Calculated properties

Compound	System	Functional	Remark	Result
α-cristobalite SiO2(101) with 4.9 single silanols per nm²	band of the bend of CH bonded to two C and Hf (the 6th highest in wavenumber of 7 such; one mode per cell) at the reacting site after the step O-H* + Hf(MeCp)2Me(OMe) → O-Hf(MeCp)Me(OMe)* + MeCpH, 1.6 nm² cell	DFT (PBEsol)	such values missed their lab check in r2SCAN+rVV10; the product may have lower forms	harmonic wavenumber 837 cm-1
Ru(0001), with a quarter layer of O in hcp hollows (2×2)	band of the antisymmetric N-C stretch of CH3 bonded to N (mixed with the rock of CH3 bonded to N; the higher in wavenumber of 2 such; 2 modes per cell) at the reacting site after the step Hf(NMe2)4 → Hf(NMe2)3* + NMe2*, slab model with a cell area of 1.0 nm²	DFT (PBEsol)	such values missed their lab check in r2SCAN+rVV10; the product may have lower forms	harmonic wavenumber (intensity-weighted mean) 1159 cm-1
amorphous InGaZnO4 with a surface OH density of 6.9 nm⁻²	band of the Si-O stretch of O bonded to Ga and Si (one mode per cell) at the reacting site after the step O-H* + Si2Cl6 → O-Si(SiCl3)Cl2* + HCl (SiCl3 = trichlorosilyl), slab model with a cell area of 1.2 nm²	DFT (PBEsol)	such values missed their lab check in r2SCAN+rVV10; one small patch, and a learned potential made the glass; the product may have lower forms	harmonic wavenumber 1043 cm-1
otherwise H-passivated Si(001)-(2×1) surface	band of the bend of SiH bonded to three Si (2 modes per cell) beside the reacting site before the step H2O(g) → OH* + H* (at the two atoms of one dimer (bare Si and bare Ge)), slab model with a cell area of 2.4 nm²	rev-vdW-DF2	-	harmonic wavenumber (intensity-weighted mean) 593 cm-1
(0001)-oriented β-Si3N4 with 6.0 NH2 and 6.0 NH surface species per nm²	band of the antisymmetric Mo-F stretch of F bonded to Mo (mixed with the motion of the slab's own bonds; 2 modes per cell) at the reacting site after the step N-H* + MoF6 → N-MoF5* + HF, slab model with a cell area of 1.5 nm²	r2SCAN+rVV10	such values missed their lab check in r2SCAN+rVV10; other bonds also changed, which the equation doesn't show; the product may have lower forms; less sure, as it couples to atoms that were held	harmonic wavenumber (intensity-weighted mean) 614 cm-1; harmonic wavenumber with D in place of H 620 cm-1
hydroxylated m-HfO2(-111) surface (OH coverage: 2.3 nm⁻² terminal, 2.3 nm⁻² bridging)	band of the C-C stretch of CH3 bonded to C (mixed with the rock of CH3 bonded to C; bend of CH bonded to two C and Ru; the lower in wavenumber of 2 such; one mode per cell) at the reacting site after the step O-H* + Ru(EtCp)(dmpd) → O-Ru(EtCp)* + Hdmpd (dmpd = 2,4-dimethylpentadienyl), slab model with a cell area of 1.3 nm²	DFT (PBEsol)	such values missed their lab check in r2SCAN+rVV10; the product may have lower forms	harmonic wavenumber 964 cm-1
bare Mo(110)	band of the rock of CH3 bonded to three Mo (the higher in wavenumber of 2 such; one mode per cell) at the reacting site after the step GaMe3 → GaMe2* + Me*, 1.1 nm² cell	rev-vdW-DF2	such values missed their lab check in r2SCAN+rVV10; the product may have lower forms	harmonic wavenumber 583 cm-1
hydroxylated α-Al2O3(0001) surface with 15.3 bridging OH groups per nm²	band of the antisymmetric C-H stretch of CH3 bonded to Si (4 modes per cell) at the reacting site before the step O-H* + O-SiMe2(NMe2)* → (O)2SiMe2* + HNMe2 (earlier: SiMe2(NMe2)2 binds at O-H and loses NMe2 as HNMe2), slab model with a cell area of 1.4 nm²	DFT (PBEsol)	such values missed their lab check in r2SCAN+rVV10	harmonic wavenumber (intensity-weighted mean) 3027 cm-1